- decomposition of adsorbed SiH<sub>3</sub>N(C(CH<sub>3</sub>)(NCH<sub>3</sub>))(CH<sub>3</sub>) to adsorbed SiH<sub>2</sub>N(C(CH<sub>3</sub>)(NCH<sub>3</sub>))(CH<sub>3</sub>) and adsorbed H over Co(0001): harmonic transition-state theory on optB88-vdW//rev-vdW-DF2 (remark: the same calculation in rev-vdW-DF2 missed its lab check on barriers; it probably has a faster way to split; only an estimate, as no saddle converged; a reactant or product has no intact minimum) log10 of the reverse rate constant in s⁻¹ at 300 °C, per site at unit coverages -5.9